- Ca3Al2Sb4 (space group Pnnm), (110) surface: r²SCAN surface energy γ 0.57 J/m²
- ZnAl2SnSb4 (space group I-42m): r²SCAN atomic volume 30.5 Å3/atom
- Ti2InO (space group P63/mmc): isotropic Eliashberg theory in PBEsol superconducting transition temperature from isotropic Eliashberg theory 15.4 K
- AgZn2AlSe4 (space group P-42m): r²SCAN ΔEf -0.76 eV/atom